Calculated properties

We ran r²SCAN-D4//ωB97X-D3(BJ) on gaseous Pd(O2CH) (name: (formato)palladium) (remark: not checked against measurements) and found that its vertical ionization potential is 9.13 eV, its IP_ad is 8.89 eV, its adiabatic electron affinity (anion optimises to a rearranged structure) is 1.44 eV and its vertical detachment energy of the rearranged anion is 2.02 eV. We ran RPBE//rev-vdW-DF2 on CHCCHCHCC* dissociation to CCCHCHCC* + H* at the (110) surface of molybdenum (remark: not checked against measurements) and found that its reaction energy relative to isolated adsorbed species, without coadsorbate interactions is 0.09 eV. When the gas-phase reaction Ru(C2H4)(CO)4 → Ru(C2H4)(CO)3 + CO is calculated with a collision-limit estimate on CCSD(T)//PBE0-D3(BJ) (remark: not checked against measurements), the log₁₀ of the upper-bound high-pressure-limit rate coefficient in s⁻¹ at 200 °C is 3.2, the log₁₀ of the upper-bound high-pressure-limit rate coefficient in s⁻¹ at 300 °C is 5.8 and the log₁₀ of the upper-bound high-pressure-limit rate coefficient in s⁻¹ at 400 °C is 7.7. When a slab model of the tetragonal ZrO2 (001) surface (P42/nmc, free-standing, 6 cation layers) (planes indexed using lattice constants 3.6, 3.6, 5.2 Å, after adsorption of 1 NH3 on each face of the 26 Å² cell) is calculated with LDA on r²SCAN+rVV10 geometries (remark: not checked against measurements; the film left that phase as it relaxed, and what it became depends on the search; sensitive to the arrangement of H), the absolute vacuum-level difference between the two surfaces is 0.03 eV. We ran r²SCAN+rVV10 on the ligand transfer O* + Hhfac → O-H* + hfac*, which hands hfac to a top Hf atom (originally bonded to 6 O) on uncovered monoclinic HfO2 (-111) (cell area 1.31 nm²) and found that its bond distance of the new O–Hf bond in the final state is 2.23 Å and its bond distance of the new H–O bond in the final state is 0.97 Å. We ran r2SCAN meta-GGA on a Zn atom (bonded to 5 O; to 4 O without the defect; 2.61 Å from the defect) at an O vacancy holding two H (charge +2; as one H on metal and a hydroxyl; the missing O was bonded to 2 In, 1 Ga and 1 Zn; nearest metals Ga at 2.0 Å, In at 2.2 Å, Zn at 2.5 Å, In at 2.5 Å and Zn at 3.2 Å) in amorphous InGaZnO4 (remark: such values missed their lab check; a learned potential made the glass; the sign means little, as η is near 1) and found that its nuclear quadrupole coupling constant C_Q of ⁶⁷Zn is 13.7 MHz and its η (EFG) is 0.94. When the band of the umbrella of CH3 bonded to Si (3 modes per cell) at the reacting site after the step O-H* + SiMe3Cl → O-SiMe3* + HCl on amorphous SiO2 with a surface OH density of 4.1 nm⁻² (simulation cell of 1.5 nm²) is calculated with r²SCAN+rVV10 (remark: such values missed their lab check in r2SCAN+rVV10; one small patch, and a learned potential made the glass; the product may have lower forms), the intensity-weighted ⟨ν̃_harm⟩ is 1267 cm⁻¹ and the harmonic vibrational frequency upon H-to-D isotopic substitution is 1008 cm⁻¹. We ran PBEsol (partly with r²SCAN force constants) + T-matrix and Boltzmann transport on Li_Zn in ZnO (q = -1, n_def = 1 × 10²⁰ cm⁻³, no scattering by free carriers) (remark: the same calculation in r2SCAN missed its lab check on dopants that give free carriers; the defect's scattering is probably a little low; the longest shear waves are probably too slow) and found that its mean phonon scattering rate at 0.5 THz due solely to defect-induced IFC changes is 0.0061 ns⁻¹ and its mean phonon scattering rate at 1 THz due solely to defect-induced IFC changes is 0.10 ns⁻¹. When Si cluster model Si(SiH3)F2-H undergoing Si-H oxidation by peroxyacetic acid in water (3 additional explicit water molecules, 1 M etchant, stepwise oxidation) is calculated with B3LYP-D4/C-PCM (remark: this method missed its lab check), the Gibbs energy change at 25 °C on going from the structure at the foot of the ωB97M-V barrier to the one at its top is 54.7 kJ mol⁻¹. We ran LAK on N_O in a-HfO2 between platinum electrodes with (111) surfaces (0.9 Å from the outermost electrode layer at interface 1, site with 2 Hf + 1 Pt nearest neighbours, areal density 9.9×10¹³ cm⁻²) (remark: one site in one model; the defect moves or rebonds away from this site; includes a wider rearrangement of the stack; run without spin; not checked against measurements) and found that its defect formation energy at the electrode Fermi level, referenced to N2 and O2 molecules is 3.31 eV. We ran HSE06 hybrid DFT on Sb_Si in 4H-SiC (substitutional site 2b, coordination number 4 with C ligands, mean bond length at the site 1.89 Å) and found that its dNN(Sb–C) at q = +1 is 2.05 Å and its distance of the Sb atom from the lattice site, charge +1 is 0.00 Å. We ran rev-vdW-DF2//r²SCAN+rVV10 on the reaction SiMe3(NMe2) → SiMe3* + NMe2* (dissociative adsorption) on clean anatase TiO2(101) surface (surface supercell of 1.16 nm²) (remark: not checked against measurements) and found that its adsorption energy before reaction (negative if bound) is -1.02 eV and its E(product) − E(separated reactants) is -1.03 eV. We ran r2SCAN meta-GGA on a H_i-B_Mg pair in MgO (charge 0, C3v symmetry, atom: the defect's H, with 1 B as neighbours) and found that its largest principal self-force constant with all other atoms frozen is 32.1 eV/Å², its on-site IFC (intermediate axis, other atoms fixed) is 5.16 eV/Å², its on-site force constant along the softest direction (all other atoms fixed) is 5.15 eV/Å² and its harmonic ZPE(H) − ZPE(D) is 94 meV. We ran r²SCAN+rVV10 on the HCl adsorption complex on clean Ru(0001) (coverage 0.99 per nm², reacted: split into Cl (on Ru) and H (on Ru), 1 Cl-H bond opened) (remark: this method missed its lab check; other products may be lower) and found that its reactive adsorption energy from the gas (negative if exothermic) is -2.61 eV. We ran r²SCAN+rVV10 on the reaction Ca-O + H2O → Ca-OH + H-O of one molecule with one Ca-O bond in amorphous-phase CaMgSi2O6 (for one 2.27 Å bond chosen as representative, with 6 O around the Ca under attack and 1 Si plus 2 Ca around the leaving O, at 117° and 135° to the bond) (remark: a learned potential made the glass; other bonds change too) and found that its zero-point vibrational energy correction for the pre-reactive complex with respect to the separated molecule and glass is 0.12 eV. We ran ωB97M-V//r²SCAN+rVV10 on GeH4 on an AlN(0001) slab with NH2 on three out of four top Al atoms and NH3 on the others (molecular adsorption, coverage 1.00 nm⁻²) (remark: not checked against measurements; the slab has an unscreened polarization field) and found that its E_ads (negative for stable adsorption) is -0.25 eV. When an isolated neutral Sr–Tl atom pair (lowest-lying state found, rV(r)/(Z_1Z_2) in atomic units) is calculated with scalar-relativistic r²SCAN (remark: not checked against measurements), the screening function at an interatomic distance of 0.8 Å is 0.0127, the screening function at an interatomic distance of 0.9 Å is 0.00881 and the screening function at an interatomic distance of 1 Å is 0.00620. We ran rev-vdW-DF2 on Al(acac) adsorbed on Al/Ni-terminated NiAl(110) (acac: acetylacetonate) and found that its net charge of the adsorbed species by Bader analysis is 0.93 e, its work function shift on adsorption at 1 adsorbate per 0.94 nm² is -1.57 eV and its maximum harmonic vibrational wavenumber of the adsorbate is 3118 cm⁻¹. When an O atom (neighbours Zn at 1.98 Å (which has 5 O), Zn at 1.99 Å (5 O), Zn at 2.00 Å (5 O), In at 2.12 Å (5 O)) in amorphous In-Ga-Zn-O (In:Ga:Zn = 5:1:6) (melt-quench model no. 4, without defects, 1 eV smearing, energy calibration from the experimental ZnO peak position) is calculated with LAK with a full core hole on r²SCAN geometries (remark: such values missed their lab check; a learned potential made the glass), the O K-edge absorption onset at a cross section of 0.25 Mb is 532.10 eV, the O K-edge XAS centroid (528–548 eV) is 538.69 eV, the energy of the 1st of 3 peaks in the oxygen K-edge X-ray absorption spectrum is 535.7 eV, the O K-edge photoabsorption peak location (no. 2 of 3) is 544.6 eV and the oxygen K-edge NEXAFS peak position (3rd peak out of 3) is 546.9 eV. We ran PBEsol ΔSCF on r²SCAN+rVV10 geometries on an S atom (in C2H5S; bonded to C, and to 3 Co of the surface) of the adsorbed product of the step EtSH → SEt* + H* (EtSH dissociates at a bond to H) on bare Co(0001) (coverage 1.19 per nm²) (remark: not checked against measurements; the product may have lower forms) and found that its core-level S 2p3/2 binding-energy shift (relative to S bonded to H and C in gaseous EtSH, after adding the adsorbate-free surface's work function) is -1.83 eV. We ran r²SCAN+rVV10 on monoclinic (P21/c) ZrO2 with Ge on 6.25% of the cation sites (clamped to the polar phase's (001) plane at +1% biaxial strain, in its own lowest orientation, one quasi-random Zr30Ge2O64 cell) (remark: not checked against measurements) and found that its ΔE relative to the polar Pca2_1 film is -31.2 meV per formula unit. We ran rev-vdW-DF2 on the reaction SiBr2I* → SiBr2* + I* on Si-terminated tetragonal MoSi2(112) (remark: not checked against measurements) and found that its reaction energy relative to isolated adsorbed species, without coadsorbate interactions is -0.44 eV. We ran PBE0-D3(BJ)//ωB97X-D3(BJ) on Rh(acac) + SiH2Cl2 → Rh(SiH2Cl)(acac)Cl (oxidative addition, gas phase) (acac: acetylacetonate) (remark: the same calculation in ωB97M-V missed its lab check on activation energies; a ground state's spin is unsure) and found that its ΔH‡ (298 K, triplet path, vs. separated reactants) is -79.4 kJ mol⁻¹. We ran ωB97X-D3(BJ) on gaseous InCl2(NHtBu)⁻ (doublet, anion of: (tert-butylamido)dichloroindium) and found that its Hirshfeld charge q(In) is 0.27 e, its least positive Hirshfeld partial charge among the chlorine atoms is -0.44 e, its maximum Hirshfeld atomic charge q_max(Cl) is -0.42 e, its Hirshfeld charge on the tert-butylamido ligand is -0.41 e, its In Hirshfeld spin population is 0.70 and its lowest spin population on an individual chlorine atom from Hirshfeld analysis is 0.09.